First-principles data

- monoclinic CsKLaBiSe4 (P2/m): LAK mixing energy relative to Cs2LaBiSe4 and K2LaBiSe4 in the P2/m structure 24.76 meV atom⁻¹